Simulation summary

crystal, space group, case, functional, calculated band gap [eV], measured
W2RuNi2Si4, P3m1, -, HSE06, 0.00, -
ScNb2O6, P21/c, "(001) surface, 8.5 Å film", HSE06, 0.00, -
BiInO3, Pna21, "(010) surface, 8.4 Å film", r2SCAN+D3(BJ), 2.98, -
TaAu(101) slab, "P4/mmm, No. 123", 11.8 Å thick film, r2SCAN, 0.00, -
Mg4ZnS4Te, "Cm, No. 8", -, PBEsol, 1.21, -
Mg3Y3PtPd2(10-10) slab, "P-62m, No. 189", 12.6 Å thick film, r2SCAN+SOC, 0.00, -
RuInI6, "C2, No. 5", -, rev-vdW-DF2, 0.00, -
Mg2SnSiAs4, I-4, "(100) surface, 9.0 Å film", HISS, 1.71, -
B2 KF(110) slab, -, 13.5 Å thick film, HSE06, 6.27, "bulk KF (rocksalt, Fm-3m): band gap = 10.9 eV (80 K, direct, Γ15(3/2)-Γ1 interband threshold, optical absorption)"
Mg4La2AuAg(110) slab, "Amm2, No. 38", 9.9 Å thick film, HSE06, 0.00, -
SrPb2Te3(11-20) slab, "P-3m1, No. 164", 4.6 Å thick film, HSE06, 2.64, -
Mo5B2As, I4/mcm, -, HSE06, 0.00, -
ScIn2N3(010) slab, "Immm, No. 71", 9.3 Å thick film, SCAN+rVV10, 0.98, -
Cs5AuAs2, R-3m, "(11-20) surface, 6.1 Å film", HSE12, 0.43, -
Sc2Co2RhSn2, "Cm, No. 8", -, HSE06, 0.00, -
Cs2Se(010) slab, "Fdd2, No. 43", 9.6 Å thick film, r2SCAN, 2.04, -